Compound & Symmetry & Case & Theory & Remark & Result \\
\hline
cubic K₂HfNbO₆ & #225 & - & DFT (r2SCAN) & without LO-TO splitting & highest phonon wavenumber at q = 0 (without LO–TO splitting) 859 cm⁻¹ \\
chromium copper telluride (CrCuTe$_4$) & P2/m, monoclinic & ε$_{biax}$ = +3% in the (100) plane & DFT-LDA & - & near-Fermi-level density of states (DOS, window half-width ≈ 0.2 eV) 0.425 states/eV per atom; spin polarization near E$_F$ -28.77 %; largest atomic spin magnetic moment 2.860 μB \\
cobalt palladium nickel arsenide (Co$_2$PdNi$_3$As$_3$) & Amm2, orthorhombic & - & hybrid DFT (HSE06) & - & atomic volume 12 Å^3/atom \\
Rb$_4$H$_2$O$_2$BrCl & Pm, monoclinic & - & DFT (r2SCAN) & without LO-TO splitting & highest phonon wavenumber at q = 0 (without LO–TO splitting) 3770 cm⁻¹ \\